{"compound": "YHf2Ni9", "space_group": "R-3m", "method": "DFT (r2SCAN)", "nearest neighbours (Ni–Ni) [Å]": 2.38, "nearest neighbours (Hf–Ni) [Å]": 2.74, "nearest neighbours (Y–Ni) [Å]": 2.79}
{"compound": "PbThCl14", "space_group": "P1", "method": "r²SCAN+rVV10", "nearest neighbours (Cl–Cl) [Å]": 2.00, "nearest neighbours (Pb–Cl) [Å]": 2.40, "nearest neighbours (Th–Cl) [Å]": 2.59}
{"compound": "La2OSeCl2", "space_group": "Pmc21", "method": "DFT (r2SCAN)", "nearest neighbours (La–O) [Å]": 2.27, "nearest neighbours (La–Cl) [Å]": 2.94, "nearest neighbours (La–Se) [Å]": 3.09}
{"compound": "C16H20N2O2", "space_group": "P21", "method": "r²SCAN+rVV10", "nearest neighbours (C–H) [Å]": 1.08, "nearest neighbours (C–O) [Å]": 1.23, "nearest neighbours (C–N) [Å]": 1.34, "nearest neighbours (C–C) [Å]": 1.39}